DFT results

* w-Al0.75Sc0.25N:In with In at 2.08% of cation sites, stress-free, single Al35Sc12InN48 special quasirandom structure, collective polarization reversal through the hexagonal-BN-like intermediate: r2SCAN+rVV10 (remark: not checked against measurements) ΔE_sw (switching barrier) 128.6 meV per formula unit, relative energy of the reversed state (initial state = 0, dopants not redistributed) 7.3 meV per formula unit, P_sp (half the switching charge along c) 117.6 μC/cm2
* cubic AlP, W_i defect, best-case growth conditions for incorporation, μ_W = 0 eV with the elemental standard state as zero: r2SCAN with HSE06 band edges (remark: a lower state may be missing; an unsure finite-size correction; not checked against measurements) defect formation energy at the valence band maximum (q = +3) 1.79 eV
* HfSiO4 (I41/amd, No. 141), v_O–H_i complex, global-minimum configuration found for each charge state: HSE (remark: not checked against measurements) relaxation volume (charge state -2, electron reservoir at the VBM) 2.3 Å^3, trace of the relaxation volume tensor for q = -2, E_F at the CBM -5.6 Å^3
* amorphous oxide with a metal composition of In:Ga:Zn = 5:1:3, O atom (bonded to 1 Ga and 2 Zn; 1.67 Å from the defect) at interstitial H (charge -1; as a hydroxyl; nearest metals Zn at 2.4 Å, In at 2.6 Å, Zn at 2.6 Å, In at 2.7 Å and Zn at 2.9 Å): HSE06 on r2SCAN geometries (remark: such values missed their lab check; a learned potential made the glass; it may ionize in a larger cell; metals trap two of the electrons, and in HSE06 such forms are almost never as stable as charge +1; includes a lasting rearrangement of the glass) nuclear quadrupole coupling constant C_Q of ¹⁷O 3.90 MHz
* formation of Mo(NH2O)(OH)Br2 from MoO2Br2 and NH3 via gas-phase addition: ωB97X-D3(BJ) Mo Hirshfeld charge (first reactant) 0.83 e, H–N interatomic distance for the bond undergoing reaction in the second reactant 1.01 Å, Mayer bond order in reactant 2 of the H–N bond involved in the reaction 1.00
* TaN adsorbed on N-terminated ε-TaN(10-11): rev-vdW-DF2 net adsorbate charge (Bader partitioning of the electron density) -0.58 e, ΔΦ_ads at an area of 1.12 nm² per adsorbate -0.25 eV, highest-frequency harmonic mode of the adsorbate 719 cm-1
* gas-phase reaction RuO4 → RuO3 + O: r2SCAN+rVV10//PBE0-D3(BJ) (remark: not checked against measurements) reaction enthalpy Δ_rH at T = 298 K 457.7 kJ/mol
* OH-terminated amorphous Ta2O5 (4.7 OH nm⁻²), reaction Ru(tmm)(CO)3 → Ru(tmm)(CO)2* + CO (Ru(tmm)(CO)3 = tricarbonyl(trimethylenemethane)ruthenium) at a full inhibitor layer of butanethiol (bound by BuSH + OH* → C4H9S* + H2O; 3.1 per nm²), less one molecule per cell,, slab cell with a surface area of 1.27 nm²: r2SCAN+rVV10 (remark: an unconfirmed saddle; one patch of a glass that a learned potential made; the slab has a lower form) Ru–O distance between the reacting atoms in the transition state 2.72 Å, Ru–C distance between the reacting atoms in the transition state 2.68 Å
* amorphous Ga-Zn mixed oxide with a molar Ga-to-Zn ratio of 1:2, Ga atom (bonded to 4 O; to 5 O without the defect; 3.78 Å from the defect) at an O vacancy holding two H (charge 0; as two H on metals; the missing O was bonded to 2 Ga and 1 Zn; nearest metals Ga at 1.8 Å, Zn at 2.0 Å, Zn at 2.5 Å, Zn at 2.6 Å and Zn at 3.5 Å): HSE06 on r2SCAN geometries (remark: such values missed their lab check; a learned potential made the glass; includes a lasting rearrangement of the glass) ⁷¹Ga C_Q 13.7 MHz
* amorphous oxide with a metal composition of In:Ga:Zn = 4:1:1, In atom (neighbours O at 2.10, 2.12, 2.12, 2.26 and 2.32 Å; nearest metal In at 3.17 Å; 2.23 Å from the defect) with the most spin in its sphere at an O vacancy (charge +1; the missing O was bonded to 4 In; nearest metals In at 2.2 Å, In at 2.2 Å, In at 2.3 Å, In at 2.7 Å and In at 3.8 Å): r²SCAN (remark: a learned potential made the glass; it may ionize in a larger cell; this form is never the stable one in HSE06) l = 0 component of the spin population in the atom's PAW augmentation sphere 0.052 electrons, p-electron spin moment of the atom within its PAW sphere 0.030 electrons, net spin of d character in the atom's projector augmented-wave sphere 0.006 electrons
* amorphous Si2N2O with 1.7 NH2, 3.4 OH and 3.4 NH per nm², reaction O-H* + HfCp(NMe2)3 → O-Hf(NMe2)3* + CpH (HfCp(NMe2)3 = (cyclopentadienyl)tris(dimethylamido)hafnium), 1.18 nm² cell: rev-vdW-DF2//r2SCAN+rVV10 (remark: r2SCAN+rVV10 missed its lab check on barriers; its edge-sharing tetrahedra may be unusually reactive; one patch of a glass that a learned potential made; the slab has a lower form) E_a from the adsorbed state 0.96 eV, transition-state energy relative to the separated reactants 0.09 eV
* zinc-blende BN, B_N defect, global-minimum configuration found for each charge state: r²SCAN (remark: the spin is unsure; not checked against measurements) V_rel (q = 0) 4.6 Å^3, lowest (most negative or least positive) strain derivative of the formation energy among defect orientations, (001) biaxial tension, q = 0 -217 meV/%, maximum dE_f/dε over defect orientations for biaxial tensile strain in the (001) plane, charge state 0 -154 meV/%, lowest slope of formation energy vs. tensile strain among defect orientations, uniaxial stress along [110], charge 0 -142 meV/%, maximum ∂E_form/∂ε over orientations, uniaxial tension along [110] with lateral relaxation, charge state 0 -76 meV/%
* dissociative (e,2e) reaction of gas-phase IrH(CO)4 leading to neutral Ir(CO)4 and the H⁺ ion: PBE0-D3(BJ)//ωB97X-D3(BJ) (remark: not checked against measurements) thermochemical threshold E_th(0 K) 16.64 eV
* the aqueous equilibrium [MoO2(H3SiO4)2(H2O)2] ⇌ [MoO2(H3SiO4)2(OH)]⁻ + H2O + H⁺, ligand, in any protonation state: silicate: PBE0-D3(BJ)/SMD//B3LYP-D4 with 12 explicit outer waters (remark: the same calculation in ωB97M-V/SMD missed its lab check; the method's mean absolute error on like measurements is 2.2 log units) acid dissociation exponent at 25 °C 4.2
* pristine RuAl (110) facet, I atom (bonded to Hf, and to Al and 2 Ru of the surface; one of 2 alike) of intact adsorbed HfI4, θ = 1.00 nm⁻²: PBEsol ΔSCF on r2SCAN+rVV10 geometries (remark: not checked against measurements; partly dissociated, with a bond stretched by over 18%) I 3d5/2 binding energy plus the adsorbate-free surface's work function minus the 3d5/2 binding energy of I bonded to Hf in gaseous HfI4 -1.58 eV
* gaseous Ir(PF3)⁻, singlet, anion of: (trifluorophosphine)iridium: ωB97X-D3(BJ) (remark: a ground state's spin is unsure) Ir-P internuclear distance 1.994 Å
* amorphous Si3N4 with 4.3 NH2 and 4.3 NH per nm², surface Si atom (bonded to 3 N, and to O of the adsorbate; 2.3 Å below the adsorbate-free surface's top heavy atom) beside reacted O2 (split into O (on N) and O (on Si)), coverage 0.86 per nm²: r2SCAN+rVV10 (remark: one small patch, and a learned potential made the glass; the surface is metastable, as it has a lower form; other products may be lower) shortest Si-N bond distance 1.69 Å, max. Si-N bond distance 1.74 Å, substrate–adsorbate bond distance d(Si–O) 1.67 Å
* NbC (Fm-3m, No. 225), Mo_i defect: optB86b-vdW on r2SCAN geometries (remark: not checked against measurements) solution energy of Mo relative to bulk Mo 9.39 eV
* a single Rh adatom on Ge(100)-(2×1), with one H on each dimer atom, including any reaction with the surface: r2SCAN+rVV10 (remark: this method missed its lab check; it reacts with the surface, and a lower structure may well be missing) energy gain on adsorption of an isolated atom, E(slab) + E(free atom) − E(adatom/slab) 3.91 eV
* rhombohedral MoS2, Cl_i defect: r2SCAN+rVV10 chlorine Bader net charge at a total defect charge of +1 -0.20 e, chlorine Bader net charge at a total defect charge of -1 -0.42 e
* neutral Mo atom interacting with a neutral Sb atom in vacuum, ΔE = E_pair − ΣE_atom, lowest electronic state identified: scalar-relativistic r2SCAN (remark: not checked against measurements) potential energy of interaction with the atoms 0.8 Å apart 608.3 eV, potential energy of interaction with the atoms 0.9 Å apart 379.7 eV, potential energy of interaction with the atoms 1 Å apart 247.4 eV, potential energy of interaction with the atoms 1.1 Å apart 164.7 eV, potential energy of interaction with the atoms 1.2 Å apart 110.6 eV, potential energy of interaction with the atoms 1.3 Å apart 74.51 eV
* Ir(111) with 1.0 F per nm² on its terrace, etch step *IrF3 + *F → IrF4(g) (the Ir is an adatom, and takes F from the terrace), 1.02 nm² cell: r2SCAN+rVV10 (remark: not checked against measurements; a higher saddle may lie on the way; a structure isn't fully relaxed) activation energy 0.78 eV, reverse activation barrier relative to the adsorbed products 0.25 eV
* zinc-blende ZnSe, Ni_Zn defect: r2SCAN with HSE06 band edges (remark: this method missed its lab check on levels) ZPL for capture of a valence-band hole (initial charge state -1) 1.84 eV, d_FC (hole capture, initial charge state -1) 0.20 eV, mean energy of the phonons coupled to hole capture by a centre of charge -1 21 meV, S (Huang–Rhys, lower bound) for h⁺ capture at q = -1 9.2, classical nonradiative hole-trapping barrier (defect charge -1 before capture) 3.42 eV, emission bandwidth at 300 K for hole capture by a center of charge -1 0.24 eV
* (100) silicon with a 2×1 dimer reconstruction and every dimer atom singly Cl-terminated, etch step (*Si)2(*SiCl)SiCl + MeOH(g) → (*Si)2(*SiCl)Si(OCH3) + HCl(g) (MeOH replacing Cl), 1.18 nm² slab model: r2SCAN+rVV10 (remark: its k-points omit Γ, so the gap may be too wide) computed energy gap E_g of the thin slab with its surface states prior to the reaction 1.51 eV, computed energy gap E_g of the thin slab with its surface states at the transition state 1.49 eV, computed thin-slab band gap including surface states after the reaction step and removal of any gaseous product 1.50 eV